DFT results

Formula, Space group, Case, Theory, Remark, Result
monoclinic HfO2, "P2_1/c, monoclinic", "complex formed by a H interstitial and a H interstitial (H_i–H_i), total magnetic moment 1 μB for q = -1 and 0 μB for q = -2, metastable configuration at q = -2", HSE06 hybrid DFT, one charge is never the lowest (negative U); the pair isn't bound at some charges, (−/2−) charge transition level above the VBM 3.81 eV; (−/2−) charge transition level below the CBM 1.91 eV
gas-phase formation of Si(CH3)3(OCHO) and H2 from SiH(CH3)3 and HCOOH by protonolysis, -, -, PBE0-D3(BJ)//ωB97X-D3(BJ), the same calculation in ωB97M-V missed its lab check on activation energies, enthalpy of the singlet transition state relative to the separated reactants at 298 K 103.5 kJ mol⁻¹
the gas-phase dissociative electron attachment e⁻ + IrO4 → IrO3⁻ + O, -, -, PBE0-D3(BJ)//ωB97X-D3(BJ), not checked against measurements, 0 K thermochemical limit for the reaction -0.88 eV
adsorbed CH3NH on Ni/Si-terminated NiSi(111), -, -, rev-vdW-DF2, -, "shortest interfacial N–Si bond, adsorbate N to surface Si 1.72 angstrom; C-H bond length of the adsorbed species 1.10 angstrom; C-N bond length of the adsorbed species 1.46 angstrom; N-H bond length of the adsorbed species 1.02 angstrom"
aluminum substituting for zinc together with added hydrogen near the amorphous Al2O3/amorphous InGaZn4O7 interface, -, 0.1 Å into the a-InGaZn4O7 from interface 1, r2SCAN meta-GGA, one site in one model; the passivant doesn't stay bonded at the defect; its depth differs with its charge; not checked against measurements, "binding energy of H relative to interstitial H at 6.9 Å into the amorphous InGaZn4O7, positive for bound, E_F at the a-InGaZn4O7 VBM -0.32 eV; E_b(H) referenced to H interstitial 6.9 Å inside a-InGaZn4O7, bound > 0, E_F = midgap of a-InGaZn4O7 -0.32 eV; energy to release H to an interstitial site 6.9 Å into amorphous InGaZn4O7, Fermi level at the CBM of amorphous InGaZn4O7 -0.32 eV"
amorphous In-Ga-Zn-O (In:Ga:Zn = 1:3:2), -, "In atom (bonded to 6 O at 2.10 to 2.40 Å), defect-free, melt-quenched sample 3", r2SCAN meta-GGA, "such values missed their lab check, which had only other elements; a learned potential made the glass", ¹¹⁵In nuclear quadrupole coupling constant (C_Q) -177 MHz; EFG asymmetry parameter η 0.52
O vacancy holding two H in amorphous In-Ga-Zn oxide (In:Ga:Zn = 1:1:2), -, site-averaged, r2SCAN meta-GGA, a learned potential made the glass; not checked against measurements; in r2SCAN it would probably ionise first at some sites, "lowest saddle-point energy relative to the initial site for one H hop between metals, q = 0 0.85 eV; lowest activation energy E_a for forming H2 from two metal–hydrogen bonds in one step (charge 0) 1.13 eV; lowest single-step barrier from two metal-bound H atoms to one metal-bound H and a hydroxyl in charge state 0 1.03 eV"
amorphous oxide of In and Ga in the atomic ratio 1:5, -, "O atom (bonded to 3 Ga at 1.86 to 2.18 Å), defect-free, melt-quenched sample 2", LAK on r²SCAN geometries, such values missed their lab check; a learned potential made the glass, ¹⁷O quadrupole coupling constant (C_Q) 4.44 MHz
cubic Mo, "Im-3m, cubic", "freestanding 0.73 nm (111) film, 8 atomic layers thick, top surface covered by an ordered hydrogen overlayer at 5.8 atoms nm⁻², T = 300 K, current ∥ [10-1]", PBEsol on rescaled r²SCAN geometries, not checked against measurements, conductance per unit width in the ballistic limit 4.72 G₀/nm; conductance per unit cross-section in the ballistic limit 0.506 ×10¹⁵ S/m²; ballistic conductance per area normalized to the bulk value 0.410; σ/σ_bulk in the constant relaxation time approximation with τ = τ_bulk 0.120; ballistic conductance ratio G/G_clean (same crystallographic direction) 0.665
the gas-phase dissociation W(C2H4)(CO)4 → W(C2H4)(CO)3 + CO, -, -, PBE0-D3(BJ)//ωB97X-D3(BJ), not checked against measurements, "bond strength (BDE, 0 K) 2.05 eV"
gas-phase reaction ScCp3 → ScCp2 + Cp, -, -, CCSD(T)//PBE0-D3(BJ), not checked against measurements, Δ_rH(298 K) 317.0 kJ mol⁻¹
H-covered Si(001)-2×1, -, "band of the rock of SiH2 bonded to two Si (the higher in wavenumber of 2 such; one mode per cell) at the reacting site before the step H* + H* → H2(g) (with one atom from each of two neighbouring top atoms that aren't dimerised (SiH-H and SiH-H); each site atom also has an outer H), 2.4 nm² cell", rev-vdW-DF2, "less sure, as it couples to atoms that were held", harm. freq. 413 cm^-1